gaseous CF3CH=CHCF3, name: (E)-1,1,1,4,4,4-hexafluoro-2-butene; binary-encounter-Bethe (BEB) theory on G0W0 levels//ωB97X-D3(BJ) (remark: not checked against measurements); Maxwell-averaged electron ionisation rate coefficient ⟨σv⟩ at T<sub>e</sub> = 2 eV 4.8e-17 m³/s; Maxwell-averaged electron ionisation rate coefficient ⟨σv⟩ at T<sub>e</sub> = 3 eV 6.7e-16 m³/s; Maxwell-averaged electron ionisation rate coefficient ⟨σv⟩ at T<sub>e</sub> = 5 eV 7.2e-15 m³/s; Maxwell-averaged electron ionisation rate coefficient ⟨σv⟩ at T<sub>e</sub> = 10 eV 5.6e-14 m³/s
amorphous Ga-Zn oxide (Ga:Zn = 1:1), Zn atom (bonded to 4 O; 2.44 Å from the defect) at interstitial H (charge +1; as a hydroxyl; nearest metals Zn at 2.4 Å, Zn at 2.4 Å, Zn at 2.4 Å, Zn at 2.7 Å and Ga at 2.7 Å); LAK on r2SCAN geometries (remark: such values missed their lab check; a learned potential made the glass); C_Q(⁶⁷Zn) 24.3 MHz
gas-phase abstraction Sc(acac)3 + H → Sc(CH3C(O)CHC(CH2)O)(acac)2 + H2, acac: acetylacetonate; PBE0-D3(BJ)//ωB97X-D3(BJ) (remark: the same calculation in ωB97M-V missed its lab check on transition metals' reaction enthalpies); enthalpy of reaction at 298 K -36.3 kJ mol⁻¹
a-InGaZnO (In:Ga:Zn = 2:1:2), Ga atom (neighbours O at 1.89, 1.92, 1.92 and 1.98 Å; H at 1.75 Å; nearest metal Ga at 2.98 Å; 1.75 Å from the defect) at interstitial H (charge -1; as H on metal; nearest metals Ga at 1.7 Å, In at 1.8 Å, Zn at 3.0 Å, In at 3.0 Å and Zn at 3.1 Å); LAK on r2SCAN geometries (remark: such values missed their lab check; a learned potential made the glass; usually not the lowest form at this charge; includes a lasting rearrangement of the glass); C_Q(⁷¹Ga) 17.1 MHz; electric field gradient asymmetry parameter 0.12
gas-phase dissociation YCl3(py)⁺ → YCl3⁺ + pyridine, py: pyridine; ωB97M-V//ωB97X-D3(BJ) (remark: not checked against measurements); fragmentation energy at 0 K 2.61 eV
aqueous SiF3-SiF3, before any attack on the bond shown by the dash; B3LYP-D4/C-PCM; Si–Si_LG distance (LG: leaving group) 2.329 angstrom
w-AlN, defect pair of an oxygen atom occupying a nitrogen lattice site and a sulfur atom occupying a nitrogen lattice site, in its lowest form at each charge; DFT-r2SCAN (remark: the pair may not be bound; not checked against measurements); relaxation volume at charge +2, Fermi level at the top of the valence band 12.0 Å3; relaxation volume in charge state +2 with the Fermi level at the conduction band minimum 25.5 Å3; dE_f/dε_∥ ((001) biaxial strain, tension positive, charge state +2, E<sub>F</sub> = E<sub>VBM</sub>) -70 meV/%; strain derivative of the defect formation energy under uniaxial tension along [100], charge state +2, Fermi level at the VBM -25 meV/%
(CH<sub>3</sub>)<sub>3</sub>CNH<sub>2</sub> on Mo(110) with 5.3 preadsorbed I atoms per nm², 1.12 nm² cell; RPBE//rev-vdW-DF2 (remark: the same calculation in rev-vdW-DF2 missed its lab check on clean surfaces); adsorption energy ΔE<sub>ads</sub> (exothermic negative) 0.65 eV; adsorption energy difference from the bare surface (positive if weaker) 1.01 eV
reaction iPr-amd* → CH3CH(CH3)NCCH3* + CH3CH(CH3)N* on Al-terminated NiAl(100), iPr-amd: N,N'-diisopropylacetamidinate; harmonic transition-state theory on r2SCAN+rVV10//rev-vdW-DF2 (remark: the same calculation in rev-vdW-DF2 missed its lab check on barriers); log10 k<sub>f</sub>(200 °C) in s⁻¹ 10.9; log10 k<sub>f</sub>(300 °C) in s⁻¹ 11.1; log10 k<sub>f</sub>(400 °C) in s⁻¹ 11.3; log10 of the reverse rate constant in s⁻¹ at 300 °C, per site at unit coverages 5.6
clean Rh(111), band of the skeletal bend at Mo bonded to five F and three Rh (mixed with the Mo-F stretch of F bonded to Mo and Rh; the higher in wavenumber of 2 such; one mode per cell) at the reacting site after the step MoF6 → MoF5* + F*, 1.0 nm² cell; rev-vdW-DF2 (remark: such values missed their lab check in r2SCAN+rVV10; the product may have lower forms); harmonic wavenumber 336 cm⁻¹
single W adatom on the Cu(111) surface alloy with 25 at.% Ag in the outermost layer; transition-state theory on PBEsol with r2SCAN+rVV10's prefactor (remark: not checked against measurements; the added element's arrangement is assumed); surface-diffusion hop rate per path, lowest-barrier direction, 25 °C 4700 s⁻¹; surface-diffusion hop rate per path, lowest-barrier direction, 100 °C 250000 s⁻¹; surface-diffusion hop rate per path, lowest-barrier direction, 250 °C 2.4e+07 s⁻¹; surface-diffusion hop rate per path, lowest-barrier direction, 400 °C 2.9e+08 s⁻¹
α-Al<sub>2</sub>O<sub>3</sub>, defect pair of a germanium atom occupying an aluminum lattice site and a lanthanum atom occupying an aluminum lattice site, charge 0, spin 1/2, about C1 symmetry, nucleus: Ge with 6 O at 1.94 to 2.15 Å, part of the defect and with the most spin; DFT-HSE06 (remark: this charge is never the stable one); ⁷³Ge quadrupolar coupling constant 19.4 MHz; asymmetry parameter η 0.45; site spin magnetisation (Voronoi-cell integration) 0.404 electrons; net s-electron spin within the atom's projector augmented-wave sphere 0.397 electrons; p-orbital spin population in the atom's PAW sphere 0.022 electrons
gas-phase dissociation SeMe(NiPr2) → SeMe + NiPr2; B2GP-PLYP-D3(BJ)//ωB97X-D3(BJ) (remark: not checked against measurements); BDE(0 K) 1.97 eV
amorphous In-Ga mixed oxide with a molar In-to-Ga ratio of 1:5, O atom (bonded to 3 Ga; 2.56 Å from the defect) at an O vacancy holding one H (charge -1; as H on metal; the missing O was bonded to 1 In and 2 Ga; nearest metals Ga at 1.6 Å, Ga at 2.0 Å, In at 2.2 Å, Ga at 3.3 Å and Ga at 3.3 Å); DFT-r2SCAN (remark: not checked against measurements; a learned potential made the glass; metals trap two of the electrons, and in HSE06 such forms are almost never as stable as charge +1; without the cell's charged background, about 0.2 eV higher per unit of positive charge; with the core hole its sign may differ); initial-state contribution to the O 1s binding energy shift from the average over O atoms in the defect-free film -0.16 eV; initial-state O 1s core-level binding energy shift relative to the same atom in the defect-free structure -0.13 eV
β-phase Si<sub>3</sub>N<sub>4</sub> (0001) surface with areal densities of 6.0 NH<sub>2</sub>/nm² and 6.0 NH/nm², band of the Si-N stretch of NH2 bonded to Hf and Si (mixed with the motion of the slab's own bonds; 5 modes per cell) at the reacting site before the step N-HfCl3* + NH3 → N-HfCl2(NH2)* + HCl (earlier: HfCl4 binds at N-H and loses Cl as HCl), 1.5 nm² cell; r2SCAN+rVV10 (remark: not checked against measurements); IR intensity per cell with the field normal to the surface 160 km/mol
a-InGaZnO (In:Ga:Zn = 4:1:1), O atom (bonded to 1 In, 1 Ga and 1 Zn; 3.51 Å from the defect) at an O vacancy (charge +2; the missing O was bonded to 2 In and 1 Ga; nearest metals In at 2.5 Å, Ga at 2.6 Å, In at 2.6 Å, In at 3.2 Å and In at 3.5 Å); DFT-r2SCAN (remark: not checked against measurements; a learned potential made the glass; without the cell's charged background, about 0.2 eV higher per unit of positive charge; with the core hole its sign may differ); initial-state contribution to the O 1s binding energy shift from the average over O atoms in the defect-free film 0.03 eV; initial-state O 1s core-level binding energy shift relative to the same atom in the defect-free structure 0.38 eV
amorphous In-Zn mixed oxide with a molar In-to-Zn ratio of 1:5, Zn atom (bonded to 4 O; 2.72 Å from the defect) at interstitial H (charge -1; as H on metal; nearest metals Zn at 1.7 Å, Zn at 1.8 Å, Zn at 2.2 Å, Zn at 2.7 Å and Zn at 2.7 Å); HSE06 on r2SCAN geometries (remark: such values missed their lab check; a learned potential made the glass; usually not the lowest form at this charge); C_Q(⁶⁷Zn) 45.1 MHz
A-type La<sub>2</sub>O<sub>3</sub>, copper atom occupying a lanthanum lattice site, charge +1, spin 1/2, about C1 symmetry, nucleus: La with 7 O at 2.26 to 2.80 Å, 2.75 Å from the atom with the most spin; r2SCAN on HSE06 geometries (remark: a lower, rearranged state exists; the isotropic part lacks core polarization); ¹³⁹La isotropic hyperfine coupling constant -16.0 MHz; anisotropic ¹³⁹La hyperfine coupling constant b (A∥ = a + 2b) -1.65 MHz
O_i in low-density a-InGaZnO<sub>4</sub> (ρ = 5.53 g/cm³), at a site where it rests at charge 0 as a peroxide ion, with O bonded to Zn at 2.00 Å, In at 2.16 Å, and O bonded to Zn at 2.06 Å, Zn at 2.11 Å, In at 2.28 Å; HSE06 (relaxed in HSE06) (remark: a learned potential made the glass; not checked against measurements, and a related check on crystals missed; one site in one model); trap depth E<sub>c</sub> − E<sub>t</sub> (0/-1) 0.52 eV; trap level E<sub>t</sub> − E<sub>v</sub> (0/-1) 2.13 eV
zinc-blende GaP (F-43m), phosphorus interstitial, net spin 1 μB at charge 0 and 0 μB at charge -1; DFT-r2SCAN (remark: other motions may carry the capture; such barriers missed their lab check, and real ones can be far lower); Marcus activation energy for electron capture by the defect in charge state 0 0.31 eV; Marcus hole-capture barrier, q = -1 0.49 eV
α-cristobalite SiO2(101) with 4.9 single silanols per nm², band of the antisymmetric Ru-C stretch of CH bonded to two C and Ru (mixed with the skeletal bend at CH bonded to two C and Ru; one mode per cell) at the reacting site before the step O-Ru(C5H5)* + H2O + H2O → O-Ru(OH)* + CpH + H2O (earlier: RuCp2 binds at O-H and loses Cp as CpH), 1.6 nm² cell; DFT-PBEsol (remark: not checked against measurements; rough, from few k-points); in-plane IR intensity per cell (x + y) 6.3 km/mol
amorphous Ga-Zn mixed oxide with a molar Ga-to-Zn ratio of 5:1, Ga atom (bonded to 4 O at 1.79 to 1.89 Å) (the higher in coupling of 2 such), defect-free, quenched sample 8; DFT-r2SCAN (remark: such values missed their lab check; a learned potential made the glass); C_Q(⁷¹Ga) 13.6 MHz; electric field gradient asymmetry parameter 0.84
zircon-type HfSiO<sub>4</sub>, defect pair of a lanthanum atom occupying a hafnium lattice site and a phosphorus atom occupying a silicon lattice site, charge -1, spin 1/2, about C1 symmetry, nucleus: O with 1 Si at 1.63 Å and 2 Hf at 2.11 to 2.26 Å, 3.21 Å from the atom with the most spin; DD-PBE0 on HSE06 geometries (remark: this charge is never the stable one); ¹⁷O isotropic hyperfine coupling constant -12.8 MHz; axial component of the ¹⁷O hyperfine tensor, (A∥ − A<sub>iso</sub>)/2 -2.15 MHz; oxygen-17 quadrupole coupling constant (QCC) -2.79 MHz; site spin magnetisation (Voronoi-cell integration) 0.026 electrons
AlI<sub>2</sub>–I bond-breaking step AlI<sub>3</sub>* → AlI<sub>2</sub>* + I* on Al-terminated Al<sub>3</sub>Ti(110) with 3.6 CH<sub>3</sub>CH(CH<sub>3</sub>)O nm⁻² preadsorbed, 1.4 nm² cell; r2SCAN+rVV10//rev-vdW-DF2 (remark: the same calculation in rev-vdW-DF2 missed its lab check on clean surfaces' barriers; the saddle has no imaginary mode on a rigid slab; the layer rearranges into a higher form than its reference, and a lower one may exist; any barrier to entering the layer is left out; the top lies below the separated reactants or products); transition-state energy referenced to the vapour-phase reactant -1.23 eV